{"formula": "m-ZrO2 (100) slab in vacuum (P21/c, 6 cation layers)", "case": "1 × (2 N replacing 3 O) per surface in a 28 Å² cell", "xc": "r2SCAN+rVV10", "remark": "not checked against measurements; the k-mesh can miss a band edge", "ionisation energy (mean of both faces) [eV]": 5.62, "electron affinity (mean of both faces) [eV]": 2.60, "computed band gap (counting any surface states) [eV]": 3.02}
{"formula": "slab model of the tetragonal HfO2 (112) surface (P42/nmc, free-standing, 8 cation layers)", "case": "pristine surface, indexed using lattice parameters 3.6, 3.6 and 5.2 Å", "xc": "one-shot HSE06 on r2SCAN+rVV10 orbitals and geometries", "remark": "this method missed its lab check; it may have no barrier to the lower form; only metastable; the k-mesh can miss a band edge", "ionisation energy (from the bulk band edge, face with the higher vacuum level) [eV]": 6.99, "ionisation energy (from the bulk band edge, face with the lower vacuum level) [eV]": 6.96}
{"formula": "m-Hf0.5Zr0.5O2 (110) slab in vacuum (P21/c, 4 cation layers)", "case": "interleaved Hf and Zr atomic planes, adsorbate-free", "xc": "HSE06 on r2SCAN+rVV10 geometries", "remark": "not checked against measurements; the k-mesh can miss a band edge", "ionisation energy (mean of both faces) [eV]": 6.82, "electron affinity (mean of both faces) [eV]": 1.61, "computed band gap (counting any surface states) [eV]": 5.21}